Computed values

When the Σ5(210) GB in Mo with two B solutes is calculated with VASP (PBEsol), the γ_GB is -3.26 J m-2, the work of separation is 5.93 J m-2 and the grain boundary excess length is 0.730 Å. When Ir Σ5(310) with Y is calculated with VASP (PBEsol), the γ_GB is -0.125 J m-2, the mean solute segregation energy is -2.87 eV per solute, the grain boundary embrittling potency is 0.179 eV per solute and the E_seg (weakest-bound solute) is -2.87 eV. We ran VASP (PBEsol) on the copper Σ5(310) tilt boundary with boron and titanium impurities and found that its γ_GB is -1.07 J m-2, its mean solute segregation energy is -1.32 eV per solute and its grain boundary excess length is 1.14 Å. When the Σ5(310) GB in V with two C solutes is calculated with DFT-PBE, the γ_GB is -0.601 J m-2, the mean solute segregation energy is -1.56 eV per solute, the grain boundary embrittling potency is -1.11 eV per solute and the E_seg (weakest-bound solute) is -1.60 eV. When Zr Σ7(21-30) with two Si is calculated with our DFT code (PBE), the γ_GB is -0.302 J m-2, the mean solute segregation energy is -1.16 eV per solute and the grain boundary excess length is 0.508 Å. We ran DFT-PBE on Au Σ11(113) with Hf and O and found that its γ_GB is -0.913 J m-2, its work of separation is 1.22 J m-2, its E_seg (weakest-bound solute) is -2.54 eV and its grain boundary excess length is 0.883 Å. When the Al Σ11(113) GB with H solute is calculated with our DFT code (PBE), the γ_GB is 0.123 J m-2, the work of separation is 1.51 J m-2, the E_seg (weakest-bound solute) is -0.284 eV and the grain boundary excess length is 0.302 Å. We ran DFT-PBE on a Σ7(21-30) zirconium bicrystal with both Au and Cu at the interface and found that its γ_GB is -0.043 J m-2, its mean solute segregation energy is -0.843 eV per solute, its E_seg (weakest-bound solute) is -0.865 eV and its grain boundary excess length is 0.735 Å. When the Y-doped Pt Σ5(310) grain boundary is calculated with DFT-PBE, the γ_GB is -0.454 J m-2, the mean solute segregation energy is -2.11 eV per solute, the grain boundary embrittling potency is -1.39 eV per solute and the E_seg (weakest-bound solute) is -2.11 eV. We ran spin-polarised PBE on Fe Σ5(310) with B and Y and found that its γ_GB is -1.16 J m-2, its mean solute segregation energy is -2.16 eV per solute, its E_seg (weakest-bound solute) is -1.60 eV and its grain boundary excess length is 1.27 Å. We ran our DFT code (PBE) on the Σ5(210) GB in Pt with two Bi solutes and found that its γ_GB is -0.158 J m-2 and its mean solute segregation energy is -1.20 eV per solute. When Nb Σ3(112) GB + B + C is calculated with DFT-PBE, the γ_GB is -0.416 J m-2, the mean solute segregation energy is -0.516 eV per solute, the grain boundary embrittling potency is 0.008 eV per solute and the E_seg (weakest-bound solute) is -0.536 eV. When a Σ3(112) V boundary containing Y solute is calculated with our DFT code (PBE), the γ_GB is 0.130 J m-2, the mean solute segregation energy is -0.019 eV per solute, the E_seg (weakest-bound solute) is -0.019 eV and the grain boundary excess length is 1.11 Å. When a Σ7(21-30) titanium bicrystal with both Cu and Y at the interface is calculated with DFT-PBE, the γ_GB is -0.075 J m-2, the mean solute segregation energy is -0.799 eV per solute, the E_seg (weakest-bound solute) is -0.466 eV and the grain boundary excess length is 1.20 Å. When the B-doped Ag Σ5(310) grain boundary is calculated with DFT-PBE, the γ_GB is 0.251 J m-2, the work of separation is 1.53 J m-2, the E_seg (weakest-bound solute) is -0.469 eV and the grain boundary excess length is 0.597 Å. We ran VASP (PBEsol) on the aluminum Σ5(310) tilt boundary with carbon and scandium impurities and found that its γ_GB is -0.131 J m-2, its work of separation is 2.08 J m-2 and its grain boundary excess length is 1.21 Å.